DFT results

At the r2SCAN meta-GGA level, Pa3Ru2RhGa3 (P-62m, #189) shows an interband ε2 (0.5 eV) of 65, an interband ε2 (0.75 eV) of 48, an interband ε2 (1 eV) of 40, an interband ε2 (1.25 eV) of 32, an interband ε2 (1.5 eV) of 25 and an interband ε2 (2 eV) of 23.